Calculated properties

Crystal	Space group	Case	Method	Remark	Result
monoclinic Al₇BN₈	Cm	substitutional ruthenium on the boron site (Ru_{B}), an ordered alloy	DD-RSH-CAM	-	E_ZPL (hole capture, initial charge -1) 3.23 eV; relaxation energy E_rel (hole capture, initial charge -1) 0.79 eV; avg. phonon energy (h⁺ capture at q = -1) 78 meV; Huang–Rhys factor (lower bound) for hole capture in the -1 charge state 10.2; classical barrier for nonradiative hole capture in charge state -1 1.88 eV; PL band maximum ħω_max for radiative capture of a VBM hole in charge state -1 2.44 eV
A-lanthanum oxide	-	substitutional titanium on the lanthanum site (Ti_{La})	hybrid DFT (HSE06)	this method missed its lab check on levels	E_ZPL (hole capture, initial charge 0) 4.07 eV; relaxation energy E_rel (hole capture, initial charge 0) 1.46 eV; avg. phonon energy (h⁺ capture at q = 0) 68 meV; Huang–Rhys factor (lower bound) for hole capture in the 0 charge state 21.6; classical barrier for nonradiative hole capture in charge state 0 1.17 eV; PL band maximum ħω_max for radiative capture of a VBM hole in charge state 0 2.61 eV
monoclinic ScAl₇N₈	Cm	ruthenium interstitial (Ruᵢ), an ordered alloy	hybrid DFT (HSE06)	a lower state may be missing; this method missed its lab check on levels	E_ZPL (hole capture, initial charge +1) 3.27 eV; relaxation energy E_rel (hole capture, initial charge +1) 1.56 eV; PL band maximum ħω_max for radiative capture of a VBM hole in charge state +1 1.71 eV; emission FWHM at 300 K for hole capture in charge state +1 0.74 eV
InP (indium phosphide)	-	substitutional rhenium on the indium site (Re_{In})	DD-RSH-CAM	-	0–0 transition energy for electron capture starting from charge state +1 0.89 eV; reorganisation energy λ for electron capture by a centre of charge +1 0.11 eV; emission peak energy for radiative electron capture in charge state +1 0.78 eV; emission linewidth at 300 K for electron capture by the +1 charge state 0.17 eV
zinc blende cadmium sulfide	-	molybdenum interstitial (Moᵢ)	hybrid DFT (HSE06)	a lower state may be missing; this method missed its lab check on levels	E_ZPL (hole capture, initial charge +2) 1.06 eV; relaxation energy E_rel (hole capture, initial charge +2) 1.06 eV; avg. phonon energy (h⁺ capture at q = +2) 17 meV; Huang–Rhys factor (lower bound) for hole capture in the +2 charge state 61.0; classical barrier for nonradiative hole capture in charge state +2 0.00 eV
3C-SiC	F-43m	Pb on C's site	r2SCAN with HSE06 band edges	-	E_ZPL (hole capture, initial charge 0) 1.29 eV; relaxation energy E_rel (hole capture, initial charge 0) 0.31 eV; avg. phonon energy (h⁺ capture at q = 0) 77 meV; Huang–Rhys factor (lower bound) for hole capture in the 0 charge state 4.1; classical barrier for nonradiative hole capture in charge state 0 0.76 eV; emission FWHM at 300 K for hole capture in charge state 0 0.38 eV
monoclinic ZrO2	P21/c	interstitial Mg	r2SCAN with HSE06 band edges + a polaron self-interaction correction	a lower state may be missing	E_ZPL (hole capture, initial charge +1) 4.39 eV; relaxation energy E_rel (hole capture, initial charge +1) 0.83 eV; avg. phonon energy (h⁺ capture at q = +1) 69 meV; Huang–Rhys factor (lower bound) for hole capture in the +1 charge state 12.0; classical barrier for nonradiative hole capture in charge state +1 3.81 eV; emission FWHM at 300 K for hole capture in charge state +1 0.60 eV
molybdenite (molybdenum disulfide)	P6₃/mmc	substitutional fluorine on the sulfur site (F_{S})	hybrid DFT (HSE06)	this method missed its lab check on levels	0–0 transition energy for electron capture starting from charge state +1 0.94 eV; reorganisation energy λ for electron capture by a centre of charge +1 0.35 eV; mean phonon energy ħω for electron capture at q = +1 24 meV; HR factor S, lower limit (e⁻ capture, charge state +1) 14.6; classical electron capture barrier for charge state +1 0.25 eV; emission peak energy for radiative electron capture in charge state +1 0.59 eV
quartz (silica)	P3₂21	substitutional gallium on the silicon site (Ga_{Si})	hybrid DFT (HSE06)	a lower state may be missing; not checked against measurements	0–0 transition energy for electron capture starting from charge state 0 6.41 eV; reorganisation energy λ for electron capture by a centre of charge 0 1.57 eV; mean phonon energy ħω for electron capture at q = 0 83 meV; HR factor S, lower limit (e⁻ capture, charge state 0) 18.9; classical electron capture barrier for charge state 0 3.75 eV; emission peak energy for radiative electron capture in charge state 0 4.85 eV
ZnO (zinc oxide)	-	substitutional cobalt on the zinc site (Co_{Zn})	r2SCAN with HSE06 band edges	this method missed its lab check on levels	E_ZPL (hole capture, initial charge 0) 1.44 eV; relaxation energy E_rel (hole capture, initial charge 0) 0.59 eV; avg. phonon energy (h⁺ capture at q = 0) 53 meV; Huang–Rhys factor (lower bound) for hole capture in the 0 charge state 11.1; classical barrier for nonradiative hole capture in charge state 0 0.30 eV; emission FWHM at 300 K for hole capture in charge state 0 0.47 eV
tetragonal lead titanate	P4mm	substitutional yttrium on the lead site (Y_{Pb})	DD-RSH-CAM	this method missed its lab check on levels	E_ZPL (hole capture, initial charge 0) 2.88 eV; relaxation energy E_rel (hole capture, initial charge 0) 1.07 eV; avg. phonon energy (h⁺ capture at q = 0) 78 meV; Huang–Rhys factor (lower bound) for hole capture in the 0 charge state 13.8; classical barrier for nonradiative hole capture in charge state 0 0.76 eV; PL band maximum ħω_max for radiative capture of a VBM hole in charge state 0 1.81 eV
B-niobium pentoxide	C2/c	substitutional hydrogen on the oxygen site (H_{O}), on the 8f site with 2 Nb neighbours at a mean 1.94 Å	DD-RSH-CAM	this method missed its lab check on levels	E_ZPL (hole capture, initial charge 0) 4.15 eV; relaxation energy E_rel (hole capture, initial charge 0) 1.01 eV; avg. phonon energy (h⁺ capture at q = 0) 95 meV; Huang–Rhys factor (lower bound) for hole capture in the 0 charge state 10.6; classical barrier for nonradiative hole capture in charge state 0 2.42 eV; PL band maximum ħω_max for radiative capture of a VBM hole in charge state 0 3.14 eV
zinc-blende boron phosphide	-	Cu atom occupying a B lattice site	r2SCAN with HSE06 band edges	may be too deep; this method missed its lab check on levels	0–0 transition energy for electron capture starting from charge state +1 1.52 eV
magnesium aluminate spinel	-	chlorine interstitial (Clᵢ)	DD-RSH-CAM	a lower state may be missing; not converged with the cell's size; the guest may have taken a host atom's site; this method missed its lab check on levels	E_ZPL (hole capture, initial charge -1) 5.07 eV; relaxation energy E_rel (hole capture, initial charge -1) 2.10 eV; avg. phonon energy (h⁺ capture at q = -1) 66 meV; Huang–Rhys factor (lower bound) for hole capture in the -1 charge state 31.8; classical barrier for nonradiative hole capture in charge state -1 1.05 eV; PL band maximum ħω_max for radiative capture of a VBM hole in charge state -1 2.97 eV
cubic boron arsenide	F4̄3m	hydrogen interstitial (Hᵢ)	r2SCAN with HSE06 band edges	not checked against measurements	E_ZPL (hole capture, initial charge -1) 1.06 eV; relaxation energy E_rel (hole capture, initial charge -1) 0.54 eV; emission FWHM at 300 K for hole capture in charge state -1 0.42 eV
monoclinic InAl₇N₈	Cm	molybdenum interstitial (Moᵢ), an ordered alloy	DD-RSH-CAM	a lower state may be missing; this method missed its lab check on levels	0–0 transition energy for electron capture starting from charge state +3 2.89 eV; reorganisation energy λ for electron capture by a centre of charge +3 0.69 eV; mean phonon energy ħω for electron capture at q = +3 83 meV; HR factor S, lower limit (e⁻ capture, charge state +3) 8.3; classical electron capture barrier for charge state +3 1.77 eV; emission peak energy for radiative electron capture in charge state +3 2.21 eV
alpha-Si3N4	P31c	interstitial Ag	r2SCAN with HSE06 band edges	a lower state may be missing; a charge may not be stable	E_ZPL (hole capture, initial charge 0) 4.89 eV; relaxation energy E_rel (hole capture, initial charge 0) 0.86 eV; avg. phonon energy (h⁺ capture at q = 0) 75 meV; Huang–Rhys factor (lower bound) for hole capture in the 0 charge state 11.5; classical barrier for nonradiative hole capture in charge state 0 4.74 eV; emission FWHM at 300 K for hole capture in charge state 0 0.63 eV
2H-molybdenum diselenide	-	substitutional gallium on the molybdenum site (Ga_{Mo})	DD-RSH-CAM	this method missed its lab check on levels	0–0 transition energy for electron capture starting from charge state 0 0.86 eV; reorganisation energy λ for electron capture by a centre of charge 0 0.04 eV; emission peak energy for radiative electron capture in charge state 0 0.82 eV; emission linewidth at 300 K for electron capture by the 0 charge state 0.10 eV
α-alumina	-	substitutional silver on the aluminum site (Ag_{Al})	r2SCAN with HSE06 band edges	-	0–0 transition energy for electron capture starting from charge state -1 4.06 eV; reorganisation energy λ for electron capture by a centre of charge -1 1.37 eV; mean phonon energy ħω for electron capture at q = -1 76 meV; HR factor S, lower limit (e⁻ capture, charge state -1) 18.0; classical electron capture barrier for charge state -1 1.32 eV; emission linewidth at 300 K for electron capture by the -1 charge state 0.80 eV
AlN (aluminum nitride)	-	substitutional manganese on the aluminum site (Mn_{Al})	hybrid DFT (HSE06)	this method missed its lab check on levels	0–0 transition energy for electron capture starting from charge state 0 3.31 eV; reorganisation energy λ for electron capture by a centre of charge 0 0.86 eV; mean phonon energy ħω for electron capture at q = 0 88 meV; HR factor S, lower limit (e⁻ capture, charge state 0) 9.8; classical electron capture barrier for charge state 0 1.75 eV; emission peak energy for radiative electron capture in charge state 0 2.45 eV
c-boron nitride	-	substitutional phosphorus on the boron site (P_{B})	r2SCAN with HSE06 band edges	an unsure finite-size correction	E_ZPL (hole capture, initial charge +1) 4.31 eV; relaxation energy E_rel (hole capture, initial charge +1) 1.48 eV; avg. phonon energy (h⁺ capture at q = +1) 102 meV; Huang–Rhys factor (lower bound) for hole capture in the +1 charge state 14.5; classical barrier for nonradiative hole capture in charge state +1 1.37 eV; emission FWHM at 300 K for hole capture in charge state +1 0.93 eV
rutile titanium dioxide	P4₂/mnm	copper interstitial (Cuᵢ)	DD-RSH-CAM	a lower state may be missing; this method missed its lab check on levels	0–0 transition energy for electron capture starting from charge state +3 3.10 eV; reorganisation energy λ for electron capture by a centre of charge +3 1.20 eV; mean phonon energy ħω for electron capture at q = +3 76 meV; HR factor S, lower limit (e⁻ capture, charge state +3) 15.7; classical electron capture barrier for charge state +3 0.76 eV; emission peak energy for radiative electron capture in charge state +3 1.90 eV
Si2ON2	Cmc21	interstitial Au	DD-RSH-CAM	a lower state may be missing; the carriers may be the host's own; this method missed its lab check on levels	E_ZPL (hole capture, initial charge 0) 4.81 eV; relaxation energy E_rel (hole capture, initial charge 0) 1.05 eV; avg. phonon energy (h⁺ capture at q = 0) 71 meV; Huang–Rhys factor (lower bound) for hole capture in the 0 charge state 14.7; classical barrier for nonradiative hole capture in charge state 0 3.38 eV; PL band maximum ħω_max for radiative capture of a VBM hole in charge state 0 3.76 eV
ZnTe (zinc telluride)	-	carbon interstitial (Cᵢ)	hybrid DFT (HSE06)	a lower state may be missing; this method missed its lab check on levels	E_ZPL (hole capture, initial charge -1) 1.21 eV; relaxation energy E_rel (hole capture, initial charge -1) 0.41 eV; avg. phonon energy (h⁺ capture at q = -1) 34 meV; classical barrier for nonradiative hole capture in charge state -1 0.39 eV; PL band maximum ħω_max for radiative capture of a VBM hole in charge state -1 0.80 eV; emission FWHM at 300 K for hole capture in charge state -1 0.37 eV